Computed values

Formula  Space group  Theory  n-type DOS effective mass [m_0]  Nc at 300 K [per cm³]  Energy difference from the first conduction band to the next with the same spin [eV]  Hole mass [m_0]  mh* (DOS) [m_0]  Effective density of states at the valence band edge at 300 K [per cm³]
CrF5  Pbcm, #57  r2SCAN+U+rVV10  26  3.4e+21  0.00  14  21  2.4e+21